Calculated properties

## pristine p(2×2)-reconstructed Ge(100) with buckled dimers, surface Ge atom (bonded to 3 Ge, and to Cl of the adsorbate; 0.6 Å below the adsorbate-free surface's top heavy atom; one of 2 alike) beside the adsorbed product of the step ZrCl4 → ZrCl3* + Cl*, adsorbed at a surface density of 0.78 × 10¹⁴ per cm²
r2SCAN ΔSCF on r2SCAN+rVV10 geometries results
remark: its lab check passed, but had no case like this; a 3p hole stands in for the 3d one; the product may have lower forms
Ge 3d5/2 core-level binding energy (CLBE, from the surface's pre-adsorption vacuum level, aligned to one measured peak): 34.23 eV
binding energy offset of the germanium 3d5/2 photoemission peak from the substrate's own peak: 0.43 eV
initial-state term of ΔEB(Ge 3d5/2) relative to the substrate line: 0.34 eV
relaxation contribution to the Ge 3d5/2 chemical shift with respect to the substrate peak: 0.09 eV